crystal & space group & theory & result \\
\hline
GeTaO4 & Cmcm & r²SCAN & density ρ 6.10 g/cm3; E_compound − E_competing phases 49 meV/atom; energy of cohesion 6.30 eV atom⁻¹ \\
NbO3Sc & P-1 & r²SCAN & net spin moment 0.00 μB/atom \\
N3Si2Y & P-31m & r²SCAN & net spin moment 0.00 μB/atom \\
BiF6KTl & P2_1/c & r²SCAN & density ρ 6.17 g/cm3; E_compound − E_competing phases 31 meV/atom; energy of cohesion 3.67 eV atom⁻¹ \\